DFT results

[rMS-RPBEl] rhombohedral In₄MnCaSe₈ (R3m), gallium-for-indium substitution (GaIn) (6-fold site), sublattice concentration 1/8 (remark: doubtful: it includes the strain energy of another functional's geometry): ΔE_sub = 0.36 eV
[r2SCAN-L] orthorhombic Cu₂CaO₃ (Pmmn), zirconium-for-calcium substitution (ZrCa), sublattice concentration 1/8 (remark: doubtful: it includes the strain energy of another functional's geometry): ΔE_sub = -2.09 eV
[PET-OMat-S (machine-learned potential)] H-phase AlTi₂N, gallium-for-aluminum substitution (GaAl), sublattice concentration 1/8: ΔE_sub = -0.09 eV
[r²SCAN] rhombohedral Ni₄BaO₈ (R3̄m), sulfur-for-nickel substitution (SNi) (site 1 of 2), sublattice concentration 1/8 (remark: doubtful: it includes the strain energy of another functional's geometry): ΔE_sub = -0.08 eV
[MACE-MPA-0 (machine-learned potential)] orthorhombic TlGeI₃ (Pnma), magnesium-for-thallium substitution (MgTl), sublattice concentration 1/8: ΔE_sub = -0.65 eV
[SCAN] trigonal MoTaC₂ (P3), zirconium-for-tantalum substitution (ZrTa) (site 1 of 3), sublattice concentration 1/9 (remark: doubtful: it includes the strain energy of another functional's geometry): ΔE_sub = 0.46 eV
[LDA] rhombohedral VMgI₄ (R3̄m), lithium-for-magnesium substitution (Li_Mg), sublattice concentration 1/4 (remark: doubtful: it includes the strain energy of another functional's geometry): ΔE_sub = 0.37 eV
[r²SCAN] rhombohedral InZn₃Y₄ (R3̄m), aluminum-for-indium substitution (AlIn), sublattice concentration 1/4: ΔE_sub = 0.31 eV
[r²SCAN] Hf2NiAsP (P63/mmc), Ag substituting for Ni, 1 in 6 (remark: doubtful): ΔE_sub = 3.16 eV
[MACE-MPA-0 (machine-learned potential)] cubic strontium titanium oxide (Pm3̄m), selenium-for-oxygen substitution (SeO), sublattice concentration 1/24 (remark: doubtful: the cell's symmetry or starting geometry may have kept it from a lower structure): ΔE_sub = 5.96 eV
[r2SCAN+SOC] YRh2GaSi (P4/nmm), Hf substituting for Y, 1 in 8 (remark: doubtful: it includes the strain energy of another functional's geometry): ΔE_sub = 1.01 eV
[LDA] monoclinic Zn₄CdSeTe₄ (Cm), silver-for-cadmium substitution (AgCd), sublattice concentration 1/5 (remark: doubtful: it includes the strain energy of another functional's geometry): ΔE_sub = 1.22 eV
[MACE-MPA-0 (machine-learned potential)] anatase TiO2 (I41/amd), Mg substituting for Ti, 1 in 10: ΔE_sub = 4.23 eV
[r²SCAN] W5Si3 (C2/c), Cd substituting for W (6-fold site), 1 in 20: ΔE_sub = 3.10 eV
[GGA-PBEsol] monoclinic lutetium(III) oxide, sulfur-for-oxygen substitution (SO) (site 2 of 5), sublattice concentration 1/18: ΔE_sub = 4.07 eV
[AM05] tetragonal Ga₃CuAs₂Te₂ (P4̄m2), bismuth-for-arsenic substitution (BiAs), sublattice concentration 1/8 (remark: doubtful: it includes the strain energy of another functional's geometry): ΔE_sub = 0.97 eV
[GGA-PBEsol] Nb5Ru6Pt (C2/m), Zr substituting for Nb (site 3 of 3), 1 in 10: ΔE_sub = -0.70 eV
[GGA-PBEsol] monoclinic ordered Mg₀.₄Cd₀.₆Se (Cm), antimony-for-selenium substitution (SbSe) (site 1 of 5), sublattice concentration 1/15 (remark: doubtful): ΔE_sub = 2.60 eV
[PET-OMat-S+D3(BJ) (machine-learned potential)] cubic CsSrF₃ (cesium strontium fluoride) (Pm3̄m), barium-for-strontium substitution (BaSr), sublattice concentration 1/8: ΔE_sub = 0.80 eV
[PET-MAD-S 1.6+D3(BJ) (machine-learned potential)] orthorhombic AlIn₂BP₄ (Amm2), zinc-for-aluminum substitution (ZnAl), sublattice concentration 1/4: ΔE_sub = 0.96 eV
[GGA-PBEsol] La8P3NS3 (R-3m), Se substituting for S, 1 in 6: ΔE_sub = 0.47 eV
[TM] tetragonal RuMo₂Ti₂ (I4/mmm), zirconium-for-titanium substitution (ZrTi), sublattice concentration 1/10 (remark: doubtful: it includes the strain energy of another functional's geometry): ΔE_sub = 0.45 eV
[PET-MAD-S 1.6 (machine-learned potential)] monoclinic BiScK₂Te₄ (P2/m), arsenic-for-tellurium substitution (AsTe) (next to 2 Bi, 3 K and 1 Sc), sublattice concentration 1/16: ΔE_sub = 1.00 eV
[r²SCAN] monoclinic Cd₃Mg₂Se₂Te₃ (Cm), bismuth-for-tellurium substitution (BiTe) (site 2 of 3), sublattice concentration 1/9 (remark: doubtful): ΔE_sub = 2.25 eV
[r²SCAN] B11 TiAu (P4/nmm), Zn substituting for Au, 1 in 16: ΔE_sub = 0.47 eV
[GGA-PBEsol] monoclinic Sn₂Ge₃Si₇ (Cm), aluminum-for-germanium substitution (AlGe) (next to 2 Ge and 2 Si), sublattice concentration 1/9: ΔE_sub = 0.40 eV
[MS0] trigonal Mo₃NbSe₄Te₄ (P3m1), chromium-for-molybdenum substitution (CrMo) (next to 6 Se), sublattice concentration 1/9 (remark: doubtful: it includes the strain energy of another functional's geometry): ΔE_sub = 0.77 eV
[GGA-PBEsol] monoclinic Ru₂CaSr₃O₉ (P2₁/c), zirconium-for-strontium substitution (ZrSr) (site 3 of 3), sublattice concentration 1/12 (remark: not the ground state; doubtful: the cell isn't fully relaxed): ΔE_sub = -2.06 eV
[GGA-PBEsol] orthorhombic Ta₂O₅ (tantalum(V) oxide) (Cmmm), vanadium-for-tantalum substitution, sublattice concentration 1/8: ΔE_sub = 2.36 eV
[PET-MAD-S 1.6 (machine-learned potential)] rhombohedral Sc₄C₂Bi (R3̄m), cadmium-for-bismuth substitution (CdBi), sublattice concentration 1/4: ΔE_sub = 0.46 eV
[r²SCAN] SrScPt2In (I-4m2), Cd substituting for In, 1 in 5: ΔE_sub = 0.53 eV
[MS1] InTi₂N MAX phase, sodium-for-indium substitution (NaIn), sublattice concentration 1/8 (remark: doubtful: it includes the strain energy of another functional's geometry): ΔE_sub = 1.77 eV